Simulation summary

monoclinic intermetallic La4Ir3 (C2/m, no. 12); r2SCAN; bulk modulus B0 63 GPa
tetragonal intermetallic ScZrRuCu (P4mm, no. 99); r2SCAN; elastic shear modulus 55.3 GPa; Young's modulus 145 GPa; Poisson ratio 0.31; density 7.30 g/cm^3; hydrostatic bulk modulus 130 GPa; universal elastic anisotropy index 0.07